Within DFT-PBEsol, a (11-20)-oriented surface of ZrWC2 [P-6m2] (4.6 Å thick) is found to have a surface energy of 3.47 J m-2. O_B in orthorhombic CrB (on 1 of 12 sublattice sites) was studied in DFT-r2SCAN, where its density of states within about 0.4 eV of the Fermi energy equals 0.623 states/eV per atom. Within DFT-PBE, ordered Mg0.25Cd0.25Zn0.5Te [Pmm2] is found to have a volume of 32.3 Å^3/atom. Within DFT-PBE, a substitutional vanadium impurity at the Ti site in tausonite (SrTiO3) (on 1 of 8 sublattice sites) (remark: doubtful) is found to have a total spin moment per cell of 0.333 μB and a maximum local spin moment of 0.288 μB. A (11-20)-oriented surface of ordered ZnS0.5Se0.5 [P3m1] (5.8 Å thick) was studied in PBE+D4, where its EA equals 3.46 eV. ordered Al0.4In0.4Ga0.2As [Pm] was studied in DFT-PBEsol, where its volume equals 24.8 Å^3/atom. Within DFT-PBEsol, Ge_In in ordered In0.5Ga0.5P0.5Sb0.5 [P3m1] (on 1 of 9 sublattice sites) is found to have a density of states within about 0.4 eV of the Fermi energy of 0.205 states/eV per atom. Within PW91, MgZn2S3 [P3m1] is found to have a calculated minimum vertical band gap of 2.355 eV. Within DFT-PBE, Hf_Ta (5-fold site) in TaNbO5 [Pmm2] (on 1 of 4 sublattice sites) is found to have an a-axis length of 3.876 angstrom, a b lattice parameter of 7.420 angstrom, a lattice parameter c of 6.245 angstrom, a ⟨d⟩ from the doped site to its 5 NNs of 2.057 angstrom and a volumetric strain based on volume per atom of 1.086 %. Within DFT-PBE, a (11-20)-oriented surface of SrMg2Bi2 [P-3m1] (9.6 Å thick) is found to have an E_vac − E_VBM of 4.00 eV. The (11-20) surface of InAlCTe [R3m] (3.6 Å film) was studied in PBE+D4 (remark: doubtful: it includes the strain energy of another functional's geometry), where its surface energy equals 0.56 J m-2. Within WC, a (010)-oriented surface of ordered Ga0.5Al0.5P0.75As0.25 [Cm] (3.9 Å thick) (remark: doubtful: it includes the strain energy of another functional's geometry) is found to have a surface energy of 0.71 J m-2.